## N substituting for Si in free-standing monolayer WSi₂N₄
rev-vdW-DF2 results
remark: an unsure charge correction; such values missed their lab check
(-/2-) double acceptor level above the valence band: 1.78 eV
(-/2-) double acceptor level below the conduction band: 0.30 eV
vacuum-referenced (-1/-2) charge transition level: -3.56 eV